First-principles data

* monoclinic Na6Si2O7 (space group C2/m): DFT-r2SCAN d_avg (Na site to first-shell neighbours) 2.280 Å